Simulation summary

| crystal | case | functional | remark | height of the +2/+1 charge-state transition level above the valence band maximum of monoclinic ZrO₂ [eV] |
|---|---|---|---|---|
| an O vacancy near the interface of monoclinic ZrO2(001) on amorphous SiO2 | 3.5 Å into the amorphous SiO2 from interface 2, at a site bonded to 2 Si | r²SCAN | one site in one model; a metastable level in HSE06; a nearby site is lower; a lower state of another sort isn't counted; includes a wider rearrangement of the stack; the same calculation in HSE06 missed its lab check | 2.34 |